DFT results

With DFT (LDA), we obtain for AlIrO4 [I41md, No. 109] (at 10 GPa) a density of states within about 0.4 eV of the Fermi level of 0.298 states/eV per atom.
With PBEsol+SOC, we obtain for Se10Sn3V2 [P-3m1, No. 164] a density of states within about 0.4 eV of the Fermi level of 0.440 states/eV per atom, a largest spin moment on one atom of 1.361 μB and a largest orbital moment on one atom, in size of 0.027 μB.
Calculations on AlNi12P3 [P4/mmm, No. 123] (+1.6% biaxial strain in the (100) plane) with AM05 yield a density of states within about 0.4 eV of the Fermi level of 0.764 states/eV per atom.
Calculations on Ba3Ni2O6 [I4/mmm] (-0.8% biaxial strain in the (100) plane) with DFT-PBEsol yield a density of states within about 0.4 eV of the Fermi level of 0.620 states/eV per atom, a spin polarisation near the Fermi level of -0.01 %, a largest spin moment on one atom of 0.530 μB, an energy relative to the unstrained cell of 1.002 meV/atom and a mean in-plane stress, positive in tension of -1.191 GPa.
With r2SCAN-L, we obtain for OTi6 [P-31c, No. 163] (-2% biaxial strain in the (0001) plane) a density of states within about 0.4 eV of the Fermi level of 0.798 states/eV per atom.
Calculations on Fe9Mn2Pd [P4/mmm, No. 123] with DFT-PBEsol yield a density of states within about 0.4 eV of the Fermi level of 1.231 states/eV per atom, a spin polarisation near the Fermi level of 15.86 % and a largest spin moment on one atom of 2.477 μB.
With SG4, we obtain for AlHf2O5 [Cmcm, No. 63] (on the lattice of Ti2AlO5) a density of states within about 0.4 eV of the Fermi level of 0.140 states/eV per atom.
With mBEEF, we obtain for ordered MnP0.25Sb0.625As0.125 [Cm, No. 8] a density of states within about 0.4 eV of the Fermi level of 0.569 states/eV per atom, a spin polarisation near the Fermi level of -18.75 % and a largest spin moment on one atom of 2.933 μB.
Calculations on TiNb3Co7Cu [R3m] with DFT (LDA) yield a density of states within about 0.4 eV of the Fermi level of 1.409 states/eV per atom.
With DFT (LDA), we obtain for ordered Y3Ag2Al0.5Ga0.5 [C2/m, No. 12] a density of states within about 0.4 eV of the Fermi level of 0.888 states/eV per atom.
Calculations on Au8MgZn2 [C2/m, No. 12] with DFT-PBEsol yield a density of states within about 0.4 eV of the Fermi level of 0.250 states/eV per atom, a shear modulus (Hill average) of 33.92 GPa, a Young's modulus (Hill average) of 94.40 GPa, a Poisson's ratio (Hill average) of 0.392, a longitudinal speed of sound in a polycrystal of 3.459 km/s and a transverse speed of sound in a polycrystal of 1.460 km/s.
Calculations on ordered Hf0.5Ti0.5Nb0.5Ta0.5C2 [P-1, No. 2] (-1.6% biaxial strain in the (100) plane) with hybrid DFT (HSE06) yield a density of states within about 0.4 eV of the Fermi level of 0.225 states/eV per atom, an energy relative to the unstrained cell of 11.98 meV/atom and a mean in-plane stress, positive in tension of -11.03 GPa.